Simulation summary

r²SCAN run on KSnSe2S (P-1) (remark: doubtful: the cell and its end members may not have kept one structure) finished: formation energy referenced to the P-1 phases of KSnS3 and KSnSe3 = 13.76 meV/atom